Simulation summary

- amorphous InGaZnO4 (cooled at 270 K/ps), nearest metal to an H on metal at interstitial H (charge -1): LAK on r²SCAN geometries (remark: such values missed their lab check; a learned potential made the glass; some sites aren't minima in HSE06; some sites include a lasting rearrangement of the glass; most sites probably have a lower form) ⁶⁷Zn nuclear quadrupole coupling constant C_Q (mean absolute value, 14 sites with Zn in that position) 23.2 MHz, minimum magnitude of the ⁶⁷Zn quadrupolar coupling constant C_Q over 14 sites where that atom is Zn 10.9 MHz, ⁶⁷Zn C_Q magnitude (max of 14 Zn sites) 49.3 MHz, standard deviation (1σ) of the magnitude of the ⁶⁷Zn quadrupolar coupling constant C_Q over 14 Zn sites 10.1 MHz, size of the quadrupole coupling C_Q of ⁶⁷Zn (mean over the 9 sites where it's bonded to 3 O and 1 H) 20.2 MHz, size of the quadrupole coupling C_Q of ⁶⁷Zn (mean over the 4 sites where it's bonded to 4 O and 1 H) 23.6 MHz